First-principles data

We ran DFT-LDA on RbLaSnBr6 (P312) (remark: doubtful: it includes the strain energy of another functional's geometry) and found that its formation energy from the elements is -1.77 eV/atom.

When Mo3Pt2Cu3 (P-4m2) is calculated with HSE06 hybrid DFT, the formation energy from the elements is 0.00 eV/atom.

When ordered Sn0.125Si0.875 (Cmm2) is calculated with SCAN+rVV10, the formation energy from the elements is 0.18 eV/atom.

We ran optB88-vdW on MgHfPd2 (Fm-3m) and found that its density of states N(E) averaged over approximately E_F ± 0.2 eV is 0.600 states/eV per atom and its mean carrier speed at the Fermi energy is 5.999 10⁵ m/s.

We ran DFT (PBEsol) on Ba2ZnSeO6 (Fm-3m) and found that its cell volume per atom is 12.5 Å³/atom.

We ran HSEsol on ordered NaMg0.5Hg0.5F3 (R3) (under uniaxial strain of -1% in the [1-100] direction) and found that its computed energy band gap is 4.93 eV.

When Ra4S3O (C2/m) is calculated with HSE06 hybrid DFT, the m_e* is 0.26 m0.

We ran r2SCAN meta-GGA on W3Ir5 (Amm2) and found that its cell volume per atom is 14.7 Å³/atom.

When Al2SeSBr2 (P-1) is calculated with r2SCAN+D3(BJ), the cell volume per atom is 27.2 Å³/atom.

When SrPdAuSi2 (I-4m2) (+1.2% uniaxial strain along [110]) is calculated with DFT (PBEsol), the cell volume per atom is 18.7 Å³/atom.

We ran MACE-MPA-0 (machine-learned potential) on V3CoIr2 (C2/m) and found that its formation energy from the elements is -0.40 eV/atom.

When HfNbRuZn (I4/mmm) is calculated with PET-MAD-S 1.6 (machine-learned potential) (remark: doubtful: it relaxed to a cell whose proportions differ from the given one's by over 8%; without LO-TO splitting), the ω_max(Γ) is 235 cm^-1.